* NH₂/NH-terminated β-Si₃N₄(0001) (6.0 NH₂ nm⁻², 6.0 NH nm⁻²), band of the bend of NH bonded to two Si (the highest in wavenumber of 3 such; one mode per cell) at the reacting site after the step N-HfCl3* + NH3 → N-HfCl2(NH2)* + HCl (earlier: HfCl4 binds at N-H and loses Cl as HCl), slab model with a cell area of 1.5 nm²: DFT (PBEsol) (remark: not checked against measurements; the product may have lower forms; rough, from few k-points) absolute IR intensity A per cell (E ∥ surface, both directions summed) 350 km/mol
* boron nitride (BN) (space group F4̄3m, No. 216), Fe_B defect, charge 0, spin 5/2, about Td symmetry, nucleus: Fe with 4 N at 1.81 Å, part of the defect and with the most spin: PBEsol on HSE06 geometries (remark: transition-metal guests' couplings missed their lab check; the orbital term is left out, and may be large) isotropic ⁵⁷Fe hyperfine coupling constant A_iso -8.97 MHz, ⁵⁷Fe dipolar hyperfine parameter A_dip (A∥ = A_iso + 2A_dip) 0.00 MHz
* bulk LaCl3 (space group P63/m), etch reaction LaCl3(s) + 3 CH3OH(g) → La(OCH3)3(g) + 3 HCl(g): ωB97M-V//r2SCAN+rVV10 (remark: only r2SCAN+rVV10 has a lab check's verdict) energy change of the overall reaction per etched atom 5.62 eV
* Si dangling bond with one back bond each to Ge, O and Si near the SiO₂/Si₀.₅Ge₀.₅(001) interface (Si₀.₅Ge₀.₅ strained to Si), 0.7 Å into the Si0.5Ge0.5 from interface 2, total charge 0, reaction: Si• + H2O → Si-OH + H: RPBE + transition-state theory with a kT/h prefactor (remark: one path at one site in one model; the released atom ends up bonded, not free; the bonds that change differ from those named; only one step of a longer route, starting from an intermediate; not checked against measurements) base-10 logarithm of the reverse rate constant (s⁻¹) including zero-point energy at 125 °C 4.3, base-10 logarithm of the reverse rate constant (s⁻¹) including zero-point energy at 400 °C 8.1
* SiCl₄ adsorbate on delta-Ni₂Si(100) indexed with b < a < c, Ni termination, precovered with CO at 5.7 nm⁻², periodic surface cell of 1.05 square nanometres: RPBE//rev-vdW-DF2 (remark: the same calculation in rev-vdW-DF2 missed its lab check on clean surfaces) E_ads (negative if bound) 0.41 eV
* wurtzite GaN with 33.3% Lu on the cation sublattice, (0001) film, +2% biaxial strain, one Ga₃₂Lu₁₆N₄₈ SQS, lowest-barrier unconstrained switching path found, 48 f.u.: r2SCAN+rVV10 volume per cation site (TS) 26.39 Å^3, c/a at the transition state 1.517, calculated Eg (at the transition state) 1.88 eV
* Al vacancy near the interface of Si₃N₄ on polar Al₀.₂₅Ga₀.₇₅N surfaces, 3.9-Å depth in Al₀.₂₅Ga₀.₇₅N relative to interface 2, (0001̄) (N-polar) Al₀.₂₅Ga₀.₇₅N face adjoining Si₃N₄, bonded to 4 N atoms: DFT (r2SCAN) (remark: one site in one model; a nearby site is lower; a lower state of another sort isn't counted; the same calculation in HSE06 missed its lab check) defect effective U parameter centered on charge state -1 0.52 eV
* gallium nitride (GaN), Feᵢ defect, total spin moment of 5 μB in the +3 charge state and 4 μB in the +2 charge state: DFT (r2SCAN) (remark: one charge would lose its carrier to a band; this method missed its lab check) (2+/3+) charge transition level above the VBM -0.10 eV, (2+/3+) charge transition level below the CBM 2.47 eV
* single Sn adatom at a close-packed step of Ir(100): transition-state theory on r2SCAN+rVV10 (remark: this method missed its lab check on barriers) k_terrace per path for hopping (T = 25 °C) 0.34 s⁻¹, k_terrace per path for hopping (T = 100 °C) 130 s⁻¹, k_terrace per path for hopping (T = 250 °C) 120000 s⁻¹, k_terrace per path for hopping (T = 400 °C) 5.2e+06 s⁻¹
* uncovered (110) face of molybdenum, band of the rock of CH3 bonded to three Mo (the higher in wavenumber of 2 such; one mode per cell) at the reacting site before the step Me* → CH2* + H* (earlier: Me is adsorbed alone), slab model with a cell area of 1.1 nm²: r2SCAN+rVV10 (remark: such values missed their lab check in r2SCAN+rVV10) harmonic wavenumber 594 1/cm, ν̃_harm with H replaced by ²H 444 1/cm
* non-crystalline In-Ga oxide of metal composition In:Ga = 1:1, Ga atom (bonded to 4 O at 1.85 to 1.90 Å), pristine structure from quench run 6: DFT (r2SCAN) (remark: such values missed their lab check; a learned potential made the glass) ⁷¹Ga quadrupolar coupling constant C_Q -14.5 MHz, electric-field-gradient (EFG) asymmetry η 0.71
* single O vacancy in the near-interface region of an amorphous SiO₂/(2̄01)-oriented β-Ga₂O₃ structure, 6.1 Å into β-Ga₂O₃ from interface 1, site bonded to 4 Ga: hybrid DFT (HSE06) (remark: one site in one model; this method missed its lab check) 69Ga isotropic hyperfine interaction at the main spin-bearing atom, charge state +1 1141.3 MHz
* zinc oxide (ZnO), (Ag_Zn–Li_Zn) defect complex, 0 charge state, spin-1, near-Cs symmetry: r2SCAN on HSE06 geometries total net spin on silver atoms 0.53 electrons, total net spin on lithium atoms 0.00 electrons, total net spin on oxygen atoms 1.34 electrons, total net spin on zinc atoms 0.12 electrons
* MgF2(110), reaction Mg* + 2 F* + N2H4(g) → Mg vacancy + MgF2(N2H4)(g) at a top Mg atom (originally bonded to 5 F), 1.58 nm² cell: rev-vdW-DF2//r2SCAN+rVV10 (remark: not checked against measurements) energy change of the overall reaction per etched atom 4.15 eV
* Ru(0001) without adsorbates, one impact of a neutral 5 eV H atom, impacting along the normal, in-plane distances 0.77 Å from the uppermost Ru and 1.30 Å from an Ru 2.0 Å below the top, at 0 K: r2SCAN molecular dynamics (remark: not checked against measurements; one trajectory, not a mean; leaves out the loss to the electrons, which may be larger) H reflection angle (from the surface normal) 71 °, angular deflection of the scattered hydrogen from its initial direction 109 °
* bixbyite indium oxide, (C_O–Hᵢ) defect complex, charge 0, spin 1/2, about C1 symmetry, nucleus: In with 5 O at 2.14 to 2.26 Å and 1 C at 2.20 Å, 2.2 Å from the atom with the most spin: r2SCAN on HSE06 geometries (remark: this charge is never the stable one; the isotropic part lacks core polarization) ¹¹⁵In isotropic hyperfine constant -91.2 MHz, anisotropic ¹¹⁵In hyperfine interaction constant b (A∥ = a + 2b) 11.3 MHz
* N(CH₃)₂ on the Al-precovered (11.9 atoms nm⁻²), Al/Rh-terminated RhAl(110) surface, periodic surface cell of 1.01 square nanometres: optB88-vdW//rev-vdW-DF2 (remark: the same calculation in rev-vdW-DF2 missed its lab check on clean surfaces) formation energy taking CH₄(g), NH₃(g) and H₂(g) as reference states 0.31 eV, coverage-induced change in adsorption energy from the clean surface (positive if weaker) -0.98 eV
* As substituting for Si near the interface of SiO₂ on Si₃N₄, at a depth of 1.1 Å in amorphous SiO₂ from interface 2, with 1 N and 3 O nearest neighbors: DFT (r2SCAN) (remark: one site in one model; the same calculation in HSE06 missed its lab check) defect effective U parameter centered on charge state 0 0.42 eV
* polar orthorhombic (Pca21) HfO2 with Y on 6.25% of the cation sites and compensating vacancies on 1.56% of the O sites, (001) film at +1% biaxial strain, one quasi-random Hf30Y2O63 cell, uniform polarization reversal with oxygen crossing the cation planes, through Pbcm: HSE06 on r2SCAN+rVV10 geometries calculated Eg (at the transition state) 4.82 eV
* non-crystalline Ga-Zn oxide of metal composition Ga:Zn = 1:1, O atom (bonded to 1 Ga and 2 Zn; 3.51 Å from the defect) at an O vacancy (charge +2; the missing O was bonded to 2 Ga and 1 Zn; nearest metals Ga at 2.7 Å, Ga at 3.2 Å, Ga at 3.3 Å, Zn at 3.4 Å and Ga at 3.5 Å): DFT (r2SCAN) (remark: not checked against measurements; a learned potential made the glass; includes a lasting rearrangement of the glass; without the cell's charged background, about 0.2 eV higher per unit of positive charge; with the core hole its sign may differ) O 1s XPS binding energy shift (initial-state approximation) referenced to the mean of all O sites in the defect-free film -0.36 eV, initial-state ΔBE(O 1s) vs. the same atom without the defect 0.14 eV
* cubic yttrium oxide (space group Ia3̄, No. 206), Ti_Y defect, on Y bonded to 6 O at 2.28 Å on average, magnetization 1 μB per cell at charge +2 and 0 μB per cell at charge +1, not the lowest-energy form at charge +1: hybrid DFT (HSE06) (remark: such energies were too low in their lab check) vertical photoluminescence energy for electron capture at charge +2 3.89 eV
* InP (space group F-43m), Bi on P's site at the In core of the 90° Shockley partial, Burgers vector 1/6⟨112⟩, line along ⟨110⟩, glide plane (111), core structure: glide set, with the double-period reconstruction, one defect per 16.7 Å of line: DFT (r2SCAN) shortest interatomic distance to Bi at the core in charge state +2 2.86 Å, q_Löwdin(Bi) at the dislocation core, defect charge q = +2 -0.03 e, distance of the lowest-energy site from the dislocation core centre, charge state +2 0.3 Å, excess Voronoi volume, in the undecorated dislocation core, of the lowest-energy site for defect charge +2 0.6 %
* superlattice of alternating (110) layers of perovskite SrTiO₃ and CaTiO₃, 1 and 3 cation planes in turn, stress-free, space group Pcc2, pseudocubic axes a ≤ b: PBEsol on r2SCAN+rVV10 geometries (remark: this method missed its lab check) high-frequency dielectric constant along a 6.09, b-axis optical permittivity 6.09, ε^∞_cc 5.70
* iodine replacing one silicon atom 0.5 Å beneath the C54-phase TiSi₂(131) surface terminated by silicon and titanium, a < b < c setting, I relaxes off-site: RPBE on rescaled rev-vdW-DF2 geometries (remark: the same calculation in rev-vdW-DF2 missed its lab check on pure metals; metastable, as the impurity lies lower away from the site) E_sub (I from HI(g) − ½H₂(g), Si to Si(s)) 0.32 eV, segregation energy E_seg with respect to the same type of site at a depth of 4.6 Å (negative if this site is favoured) -2.48 eV